Simulation summary

| compound | space group | system | functional | change in distance of the outermost O atoms from the slab midplane on relaxation [Å] |
|---|---|---|---|---|
| Pr2O2Se | P-3m1 | (01-11) surface, ending in O over Pr | r2SCAN meta-GGA | -0.23 |